* H-covered GaP(001), 2×2 reconstructed, neutral Mg atom on Ga's site, one H atom per surface dimer, 1.18 nm² supercell: r2SCAN+rVV10 mean distance from Mg in the second atomic layer to its bonded host neighbours 2.55 Å, mean Mg–host nearest-neighbor distance in the fourth atomic layer 2.51 Å, average Mg–host bond length for Mg in the sixth atomic layer 2.47 Å, mean length of the Mg atom's bonds to the host (in the eighth atomic layer) 2.47 Å, mean length of the Mg atom's bonds to the host (in the tenth atomic layer) 2.46 Å